r2SCAN+rVV10 predicts that PdPtRu₂Te₈ (P1̄) has a mass density of 9.12 g/cm^3, an energy above the lowest-energy combination of other phases of 76 meV atom⁻¹, a crystal binding energy relative to isolated atoms of 3.99 eV/atom and a total DOS at the Fermi energy of 0.68 per eV per atom.
r2SCAN+rVV10 predicts that BaSb₂Te₄ (Cmcm) has a mass density of 5.96 g/cm^3, an energy above the lowest-energy combination of other phases of 67 meV atom⁻¹ and a crystal binding energy relative to isolated atoms of 3.16 eV/atom.
DFT-r2SCAN gives InK₃O₃ (C2/m) a mass density of 3.36 g/cm^3, an energy above the lowest-energy combination of other phases of 18 meV atom⁻¹ and a crystal binding energy relative to isolated atoms of 3.48 eV/atom.
DFT-r2SCAN gives Cu₄Nb₃Rh₁₁ (Cmmm) a mass density of 11.16 g/cm^3, an energy above the lowest-energy combination of other phases of 22 meV atom⁻¹, a crystal binding energy relative to isolated atoms of 5.63 eV/atom and a total DOS at the Fermi energy of 0.62 per eV per atom.
r2SCAN+rVV10 predicts that In2Te5 (I4/m) has a mass density of 5.97 g/cm^3, an energy above the lowest-energy combination of other phases of -9 meV atom⁻¹ and a crystal binding energy relative to isolated atoms of 2.85 eV/atom.
DFT-r2SCAN gives pyrochlore iridate Ir₂O₇Y₂ a mass density of 8.53 g/cm^3, an energy above the lowest-energy combination of other phases of -26 meV atom⁻¹, a crystal binding energy relative to isolated atoms of 6.16 eV/atom and a total DOS at the Fermi energy of 0.25 per eV per atom.
DFT-r2SCAN gives As₅Bi₂O₄₈Pr₁₁V₆ (C2) a mass density of 5.29 g/cm^3 and an energy above the lowest-energy combination of other phases of 27 meV atom⁻¹.
DFT-r2SCAN gives Ni₂Pt₃Ta₄ (Cmmm) a mass density of 17.52 g/cm^3, an energy above the lowest-energy combination of other phases of 20 meV atom⁻¹, a crystal binding energy relative to isolated atoms of 7.01 eV/atom and a total DOS at the Fermi energy of 0.64 per eV per atom.
DFT-r2SCAN predicts that Fe2AlB2 (P4/mbm) has a mass density of 6.06 g/cm^3, an energy above the lowest-energy combination of other phases of 22 meV atom⁻¹, a crystal binding energy relative to isolated atoms of 5.35 eV/atom and a total DOS at the Fermi energy of 0.10 per eV per atom.
DFT-r2SCAN predicts that Ba₈O₆Sn (Amm2) has a mass density of 5.33 g/cm^3, an energy above the lowest-energy combination of other phases of 157 meV atom⁻¹ and a crystal binding energy relative to isolated atoms of 4.66 eV/atom.
Experimentally, Al2BaSe4 (P4/nnc) has a density of 4.18 g/cm³ (directly measured density). r2SCAN+rVV10 predicts that Al₂BaSe₄ (I4̄) has a mass density of 4.11 g/cm^3, an energy above the lowest-energy combination of other phases of 72 meV atom⁻¹ and a crystal binding energy relative to isolated atoms of 4.38 eV/atom.
DFT-r2SCAN gives O₁₃Tl₈W₃ (P2) a mass density of 8.47 g/cm^3 and a crystal binding energy relative to isolated atoms of 4.84 eV/atom.